bare W(110), surface W atom (bonded to 10 W, and to 3 C of the adsorbate; 0.1 Å above the adsorbate-free surface's top heavy atom) beside intact adsorbed benzaldehyde, coverage 0.88 per nm²
functional: PBEsol ΔSCF on r2SCAN+rVV10 geometries
remark: its lab check passed, but had no case like this
binding energy of the W 4f7/2 photoemission line (zero at the Fermi level, calibrated using one measured line): 31.27 eV
W 4f7/2 core-level shift with respect to the substrate line: -0.12 eV